{"compound": "K2NaOI", "space_group": "P4/mmm", "method": "SevenNet-l3i5 (machine-learned potential)", "bulk modulus B [GPa]": 16}